1. Ti2GeSi3 (space group Pmmn): revTPSS net moment 0.00 μB/atom
2. Rh5Si3 (space group Pbam), (041) surface: RPBE adsorption energy of O by RPBE 0.12 eV, adsorption energy of CO by RPBE -1.79 eV, adsorption energy of O less that of CO by RPBE 1.91 eV
3. CuHg2InS4(110) slab (space group Pmn21, #31): r2SCAN+rVV10 ionization energy 5.39 eV
4. Mn3B(130) slab (space group Cmcm, #63): DFT (r2SCAN) (remark: on (130), next to Mn) barrier to splitting adsorbed H2O in r2SCAN 0.52 eV, transition-state energy for splitting H2O in r2SCAN -0.082 eV, energy of H2O's fragments side by side in r2SCAN -1.78 eV
5. Ba3InAs3(101) slab (space group Pnma, #62): r2SCAN+rVV10 surface energy 0.59 J/m2
6. MgHgZn2S4 (space group I-4): hybrid DFT (HSE06) computed least direct gap 2.59 eV, computed band gap with spin-orbit coupling 2.57 eV, density 4.57 g/cm³, energy above competing phases 12 meV/atom
7. double perovskite Ba2YbTaO6(210) slab: r2SCAN+rVV10 surface energy 1.54 J/m2
8. Y2MgIr2 (space group Immm): DFT (r2SCAN) shear modulus 38 GPa, Young's modulus 102 GPa
9. HfGa (space group Pnma): DFT (r2SCAN) mean surface energy of the equilibrium shape 1.88 J/m², share of the equilibrium shape on its main form of face 30 %, flatness of the equilibrium shape 1.06, elongation of the equilibrium shape 1, sphericity of the equilibrium shape 0.93, formation energy of a 5 nm particle -0.325 eV per atom
10. Ti4N5 (space group I4/m, #87), single tungsten impurity atom: DFT (r2SCAN) heat of solution of W -1.38 eV, heat of solution of W at saturation 0.03 eV, change of volume by one atom of W 1.0 Å³
11. MgGaVO4(110) slab (space group P4122, #91): r2SCAN+U adsorption energy of H on an anion -0.97 eV
12. CaAl2Si2-type BaMg2As2 (space group P-3m1): G₀W₀@r2SCAN (with r2SCAN's spin-orbit coupling added) computed least direct gap by G0W0 with spin-orbit coupling 2.44 eV, computed excess of the least direct gap over the band gap by G0W0 with spin-orbit coupling 0.47 eV
13. Ca3Ni4Ge4(100) slab (space group Immm, #71), NSP calculation: DFT (r2SCAN) surface energy 1.16 J/m2
14. Sc3Zr5N8 (space group R-3m), interstitial S: DFT (r2SCAN) (remark: with one N atom pushed out of its site, with the framework broken) binding energy of one added S atom -5.00 eV
15. ordered ZnTe0.5Se0.5 (space group I-42d, #122): HSE06+D3 net moment 0.00 μB/atom
16. Ta8Mn (space group I4/mmm), (301) surface: DFT (r2SCAN) work function 4.74 eV
17. GdRh3B (space group Pm-3m): r2SCAN+rVV10 density 10.85 g/cm³, energy above competing phases -47 meV/atom, cohesive energy 6.40 eV/atom, states at Fermi level 0.47 per eV per atom
18. MgSb4O8(001) slab (space group P1, #1): DFT (r2SCAN) (remark: may be polar) surface energy 0.25 J/m2
19. Hf2Zr2N3(201) slab (space group C2/m, #12): DFT-PBEsol work function 3.48 eV
20. NiPdGe(001) slab (space group P4/nmm, #129): DFT (r2SCAN) adsorption energy of H2O by r2SCAN -0.36 eV, adsorption energy of NH3 by r2SCAN -0.64 eV, adsorption energy of H2O less that of NH3 by r2SCAN 0.287 eV
21. Ca3Al3NbSi2O14 (space group P321): DFT (r2SCAN) volume 11.9 Å³/atom
22. dirubidium rhodizonate (RbC3O3) (space group C2/m, #12): DFT (r2SCAN) energy of formation -1.01 eV/atom
23. AlSiTe (space group R-3m): hybrid DFT (HSE06) complexity factor of the holes in HSE06 2.1, hole mass in HSE06, in the lightest direction 0.23 mₑ, hole mass in HSE06, in the heaviest direction 1.68 mₑ, least vertical distance from the holes' band to the next, near its edge, in HSE06 0.55 eV, assured complexity factor of the holes in HSE06 2.1, assured density-of-states mass of the holes in HSE06 0.91 mₑ
24. Mg7SiN6(011) slab (space group Ibam, #72): DFT (r2SCAN) surface energy 1.64 J/m2
25. NaPb3Cl7 (space group Cmcm): G₀W₀@r2SCAN computed band gap by G0W0 5.41 eV
26. Ag16Hg7TiSi8O32 (space group P1, #1): hybrid DFT (HSE06) computed band gap 1.50 eV
27. Y2AlVO6 (space group P21/c, #14): DFT (r2SCAN) volume 10.7 Å³/atom
28. FeTa3S6 (space group P6322, #182): DFT (r2SCAN) volume 17.8 Å³/atom
29. Rb2Gd2Sb2Se9 (space group C2/m): r2SCAN+rVV10 computed band gap 1.17 eV
30. magnesium hafnate (MgHfO3) (space group R3c, #161): DFT (r2SCAN) computed band gap 5.90 eV
31. Ag2InGaTe2Se2 (space group C2): DD-RSH-CAM with spin-orbit coupling computed excess of the least direct gap over the band gap by DD-RSH-CAM 0.00 eV
32. Fe11Si5 (space group Pm-3m, #221), neutral vacancy on the Fe sublattice (VFe): DFT (r2SCAN) change of the net moment by a vacancy 2.02 μB